Calculated properties

Formula & Symmetry & Theory & Remark & Result & expt. \\
\hline
Al2 Hf1 Rh1 & Cmcm & r2SCAN meta-GGA & - & permittivity at 633 nm (ε1) -1.3; permittivity at 633 nm (ε2) 19 & - \\
Ta5Mo & C2/m & r2SCAN meta-GGA & - & states at Fermi level with spin-orbit coupling 1.07 per eV per atom & - \\
Cr5 S8 Zn1 & I$\bar{4}$m2 & r2SCAN meta-GGA & - & other spins edge below the valence band top 1.12 eV; other spins edge above the conduction band bottom 0.57 eV & - \\
Cu2AuCl6 & C2/c & r2SCAN+U+rVV10 & - & calculated whole band gap of the insulating spin 1.23 eV & - \\
Cu1 Pd1 Zn4 & C2/m & r2SCAN meta-GGA & metallic, and in good metals electrons carry most of the heat & electronic thermal conductivity by Wiedemann Franz at 300 K 110 W/(m K); bulk over shear modulus 4.05; longitudinal sound speed 4.39 km/s; transverse sound speed 1.89 km/s; mean sound speed 2.14 km/s; Debye temperature 268 K; minimum lattice thermal conductivity 0.80 W/(m K) & - \\
In1 Mg2 Sn2 & Cmmm & r2SCAN meta-GGA & - & formation energy -0.04 eV/atom & - \\
C$_{13}$H$_3$BBr$_6$F$_2$N$_2$S & P$\bar{1}$ & r2SCAN+rVV10 & - & electron density of states mass 7.0 m_e; effective density of conduction states at 300 K 4.6e+20 per cm³; distance to the next conduction band 0.09 eV; hole mass 4.1 m_e; hole density of states mass 5.7 m_e; effective density of valence states at 300 K 3.5e+20 per cm³ & - \\
Ag1 Au3 La4 & Pmm2 & r2SCAN meta-GGA & - & interband ε2 (0.5 eV) 77; interband ε2 (0.75 eV) 46; interband ε2 (1 eV) 34; interband ε2 (1.25 eV) 28; interband ε2 (1.5 eV) 20; interband ε2 (2 eV) 11 & - \\
Sr2SnGe & Amm2 & r2SCAN meta-GGA & - & calculated band gap with spin-orbit coupling 0.00 eV & - \\
Ca1 Cr2 O9 P2 & Pnma & r2SCAN+U & - & energy above hull 0.0 meV/atom; density 3.57 g/cm³ & - \\
C$_{14}$H$_{16}$CdN$_{10}$O$_8$ & P$\bar{1}$ & r2SCAN+rVV10 & - & hole mass (at 16° from a) 1.0 m_e; hole mass (at 7° from [1−1−1]) 4.2 m_e; hole mass (at 30° from the normal to the ac plane) 31 m_e & - \\
(NH$_4$)$_3$P$_3$O$_6$N$_3$H$_3$·H$_2$O & P2$_1$ & r2SCAN+rVV10 & - & electrons per atom (filled shells, H 1s) 0.4; band centre from the valence band top (filled shells, H 1s) -7.15 eV & - \\
O6 Sb1 Ta1 Ti1 & P$\bar{1}$ & r2SCAN meta-GGA & - & quadrupole coupling size (Ta) 813 MHz; highest NQR line (Ta) 172 MHz; field gradient Vzz (Sb) -35.7 ×10²¹ V/m²; field gradient's asymmetry (Sb) 0.33; quadrupole coupling size (Sb) 469 MHz; highest NQR line (Sb) 138 MHz & - \\
HfNiCuSi2 & I-4m2 & r2SCAN meta-GGA & - & plasma frequency 4.36 eV; rms Fermi velocity 6.33 ×10⁵ m/s; resistivity times mean free path 16.8 ×10⁻¹⁶ Ω m²; lowest plasma frequency 4.23 eV; highest plasma frequency 4.42 eV; resistivity times mean free path along best axis 16.6 ×10⁻¹⁶ Ω m² & - \\
Mo6 Ni1 Se8 & P1 & r2SCAN meta-GGA & - & states at the Fermi level per eV per atom of its element (Ni 3d) 0.41; states at the Fermi level per eV per atom of its element (Mo 4d) 0.23; states at the Fermi level per eV per atom of its element (Se 4p) 0.11 & - \\
ScNiC2 & P4/nmm & r2SCAN meta-GGA & - & reflectance (450 nm) 44 %; reflectance (550 nm) 45 %; reflectance (633 nm) 49 %; reflectance (650 nm) 49 % & - \\
Mo5 Ta1 W2 & I4/mmm & r2SCAN meta-GGA & - & interband ε2 (0.5 eV) 29; interband ε2 (0.75 eV) 25; interband ε2 (1 eV) 24; interband ε2 (1.25 eV) 30; interband ε2 (1.5 eV) 33; interband ε2 (2 eV) 25 & - \\
Bi2 In5 & C2/m & r2SCAN+rVV10 & - & formation energy 0.04 eV/atom & - \\
Bi2 Mg1 & Cmcm & r2SCAN+rVV10 & - & volume 27.9 Å³/atom & - \\
Bi3 Cu1 O6 & P2/m & r2SCAN meta-GGA & - & electron mass (along a) 1.8 m_e; electron mass (along b) 1.8 m_e; electron mass (normal to the ab plane) 17 m_e & - \\
rock-salt CdS & Fm-3m & r2SCAN meta-GGA & - & bulk over shear modulus 2.13; longitudinal sound speed 4.76 km/s; transverse sound speed 2.56 km/s; mean sound speed 2.86 km/s; Debye temperature 312 K; minimum lattice thermal conductivity 0.74 W/(m K) & CdS (P63mc): longitudinal speed of sound 4.5 km/s (300 K); CdS (wurtzite, P63mc): transverse speed of sound 1.84 km/s, Debye temperature 219 K (0 K) \\
Al2 Ba1 Ga1 Zn1 & I4mm & r2SCAN meta-GGA & - & colour CIELAB (L*) 81; colour CIELAB (a*) -3; colour CIELAB (b*) 1; colour CIELAB (C*) 3 & - \\
Cu3 F12 Ru1 Tl2 & C2/m & r2SCAN shifted to the HSE06 gap & - & refractive index at 589 nm (at 18° from c) 1.71; refractive index at 589 nm (along b) 1.74; refractive index at 589 nm (at 14° from a) 1.75 & - \\
Ca1 Hf1 Ir1 & P4/nmm & r2SCAN meta-GGA & metallic, and in good metals electrons carry most of the heat & bulk over shear modulus 4.16; longitudinal sound speed 3.23 km/s; transverse sound speed 1.38 km/s; mean sound speed 1.56 km/s; Debye temperature 160 K; minimum lattice thermal conductivity 0.40 W/(m K) & - \\